DFT results

Task: estimate the r²SCAN result for Lu4Si3GeS4 in I-42m, #121.
Answer: average DOS within approximately ±0.4 eV of the Fermi level 0.241 states/eV per atom, highest Γ-point phonon frequency of the simulation cell 331.5 cm⁻¹ and energy of mixing ΔE_mix (reference states: LuGeS and LuSiS, both in space group P4/nmm) 2.739 meV per atom

Task: estimate the rVV10 result for AuAg2Pt3Ca3Sr3 in C2, #5.
Answer: average DOS within approximately ±0.4 eV of the Fermi level 0.412 states/eV per atom

Q: What does PBEsol give for GaAlAu4Ba2Ge2 in C222, #21?
A: The average DOS within approximately ±0.4 eV of the Fermi level is 0.464 states/eV per atom, the highest Γ-point phonon frequency of the simulation cell is 241.2 cm⁻¹ and the energy of mixing ΔE_mix (reference states: BaAu2GaGe and BaAu2AlGe, both in space group I-4m2) is -1.183 meV per atom.

Q: What does vdW-DF2 give for PtV3S3Se5 in P3m1, #156?
A: The average DOS within approximately ±0.4 eV of the Fermi level is 0.672 states/eV per atom, the spin polarisation of the electronic states near the Fermi level is 75.68 % and the maximum local spin moment is 1.231 μB.